DFT results

Compound & System & Method & Result \\
\hline
free pair of neutral potassium and indium atoms & lowest of the calculated electronic states & scalar-relativistic r²SCAN & highest occupied orbital energy (0.25 Å apart) -3.64 eV; highest occupied orbital energy (0.3 Å apart) -3.32 eV; highest occupied orbital energy (0.35 Å apart) -5.85 eV; highest occupied orbital energy (0.4 Å apart) -2.53 eV; highest occupied orbital energy (0.45 Å apart) -2.27 eV; highest occupied orbital energy (0.5 Å apart) -3.25 eV \\
free pair of neutral chlorine and bromine atoms & lowest of the calculated electronic states & scalar-relativistic r²SCAN & highest occupied orbital energy (0.2 Å apart) -4.77 eV; highest occupied orbital energy (0.25 Å apart) -4.09 eV; highest occupied orbital energy (0.3 Å apart) -5.88 eV; highest occupied orbital energy (0.35 Å apart) -5.08 eV; highest occupied orbital energy (0.4 Å apart) -4.08 eV; highest occupied orbital energy (0.45 Å apart) -3.21 eV \\
free pair of neutral yttrium and barium atoms & lowest of the calculated electronic states & scalar-relativistic r²SCAN & highest occupied orbital energy (0.8 Å apart) -2.49 eV; highest occupied orbital energy (0.9 Å apart) -3.26 eV; highest occupied orbital energy (1 Å apart) -3.53 eV; highest occupied orbital energy (1.1 Å apart) -3.86 eV; highest occupied orbital energy (1.2 Å apart) -3.46 eV; highest occupied orbital energy (1.3 Å apart) -4.01 eV \\
free pair of neutral oxygen and bismuth atoms & lowest of the calculated electronic states & scalar-relativistic r²SCAN & highest occupied orbital energy (1.1 Å apart) -3.74 eV; highest occupied orbital energy (1.2 Å apart) -3.59 eV; highest occupied orbital energy (1.3 Å apart) -3.60 eV; highest occupied orbital energy (1.4 Å apart) -3.72 eV; highest occupied orbital energy (1.5 Å apart) -3.89 eV; highest occupied orbital energy (1.6 Å apart) -4.09 eV \\
free pair of neutral calcium and lutetium atoms & lowest of the calculated electronic states & scalar-relativistic r²SCAN & highest occupied orbital energy (0.3 Å apart) -4.80 eV; highest occupied orbital energy (0.35 Å apart) -4.54 eV; highest occupied orbital energy (0.4 Å apart) -4.31 eV; highest occupied orbital energy (0.45 Å apart) -4.05 eV; highest occupied orbital energy (0.5 Å apart) -3.98 eV; highest occupied orbital energy (0.6 Å apart) -4.22 eV \\
an isolated pair of neutral P and Br atoms & lowest electronic state found & scalar-relativistic r²SCAN & highest occupied orbital energy (1.8 Å apart) -5.05 eV; highest occupied orbital energy (2 Å apart) -5.58 eV \\
free pair of neutral beryllium and boron atoms & lowest of the calculated electronic states & scalar-relativistic r²SCAN & highest occupied orbital energy (1.2 Å apart) -5.44 eV; highest occupied orbital energy (1.3 Å apart) -5.66 eV; highest occupied orbital energy (1.4 Å apart) -5.49 eV; highest occupied orbital energy (1.5 Å apart) -5.28 eV \\
free pair of neutral ruthenium and xenon atoms & lowest of the calculated electronic states & scalar-relativistic r²SCAN & highest occupied orbital energy (0.8 Å apart) -4.99 eV; highest occupied orbital energy (0.9 Å apart) -4.72 eV; highest occupied orbital energy (1 Å apart) -5.05 eV; highest occupied orbital energy (1.1 Å apart) -5.64 eV; highest occupied orbital energy (1.2 Å apart) -5.12 eV; highest occupied orbital energy (1.3 Å apart) -5.16 eV \\
free pair of neutral gallium and hafnium atoms & lowest of the calculated electronic states & scalar-relativistic r²SCAN & highest occupied orbital energy (2.4 Å apart) -4.13 eV \\
an isolated pair of neutral Ge and Ba atoms & lowest electronic state found & scalar-relativistic r²SCAN & highest occupied orbital energy (2.2 Å apart) -3.06 eV; highest occupied orbital energy (2.4 Å apart) -2.96 eV; highest occupied orbital energy (2.6 Å apart) -2.69 eV \\
free pair of neutral molybdenum and iodine atoms & lowest of the calculated electronic states & scalar-relativistic r²SCAN & highest occupied orbital energy (0.35 Å apart) -4.34 eV; highest occupied orbital energy (0.4 Å apart) -3.90 eV; highest occupied orbital energy (0.45 Å apart) -4.68 eV; highest occupied orbital energy (0.5 Å apart) -3.63 eV; highest occupied orbital energy (0.6 Å apart) -4.11 eV; highest occupied orbital energy (0.7 Å apart) -2.41 eV \\
free pair of neutral magnesium and tin atoms & lowest of the calculated electronic states & scalar-relativistic r²SCAN & highest occupied orbital energy (1.1 Å apart) -4.98 eV; highest occupied orbital energy (1.2 Å apart) -4.80 eV; highest occupied orbital energy (1.3 Å apart) -4.65 eV; highest occupied orbital energy (1.4 Å apart) -4.81 eV; highest occupied orbital energy (1.5 Å apart) -4.82 eV; highest occupied orbital energy (1.6 Å apart) -4.84 eV \\
single gas-phase pair of neutral Mg atoms & lowest of the calculated electronic states & scalar-relativistic r²SCAN & highest occupied orbital energy (0.35 Å apart) -8.25 eV; highest occupied orbital energy (0.4 Å apart) -7.54 eV; highest occupied orbital energy (0.45 Å apart) -6.96 eV; highest occupied orbital energy (0.5 Å apart) -6.50 eV; highest occupied orbital energy (0.6 Å apart) -5.49 eV; highest occupied orbital energy (0.7 Å apart) -4.45 eV \\
free pair of neutral lithium and zirconium atoms & lowest of the calculated electronic states & scalar-relativistic r²SCAN & highest occupied orbital energy (0.35 Å apart) -3.51 eV; highest occupied orbital energy (0.4 Å apart) -3.85 eV; highest occupied orbital energy (0.45 Å apart) -3.92 eV; highest occupied orbital energy (0.5 Å apart) -3.87 eV; highest occupied orbital energy (0.6 Å apart) -3.68 eV; highest occupied orbital energy (0.7 Å apart) -3.49 eV \\
free pair of neutral arsenic and zirconium atoms & lowest of the calculated electronic states & scalar-relativistic r²SCAN & highest occupied orbital energy (0.3 Å apart) -3.38 eV; highest occupied orbital energy (0.35 Å apart) -3.01 eV; highest occupied orbital energy (0.4 Å apart) -3.23 eV; highest occupied orbital energy (0.45 Å apart) -2.98 eV; highest occupied orbital energy (0.5 Å apart) -3.64 eV; highest occupied orbital energy (0.6 Å apart) -4.81 eV \\
free pair of neutral germanium and xenon atoms & lowest of the calculated electronic states & scalar-relativistic r²SCAN & highest occupied orbital energy (1.3 Å apart) -3.59 eV; highest occupied orbital energy (1.4 Å apart) -3.65 eV; highest occupied orbital energy (1.5 Å apart) -3.69 eV; highest occupied orbital energy (1.6 Å apart) -3.74 eV; highest occupied orbital energy (1.8 Å apart) -3.82 eV; highest occupied orbital energy (2 Å apart) -3.90 eV \\